r2SCAN predicts that Li₃Rh₂Bi₂ (R3̄m, #166) has an incompressibility of 65 GPa.
r2SCAN gives Li₂Ba₂HfS₅ (C2/m, #12) a calculated smallest direct band-gap energy Eg,dir of 1.79 eV.